Calculated properties

Q: What does LDA give for a parallel bilayer of BN in Ab Ab stacking (under a vertical pressure of 1 GPa, sites lettered from the bottom, anions in capitals) (remark: not checked against measurements)?
A: The energy (enthalpy) relative to Ab Bc stacking is 37.55 meV per unit cell and the interlayer spacing d (between the facing atomic planes) is 3.446 Å.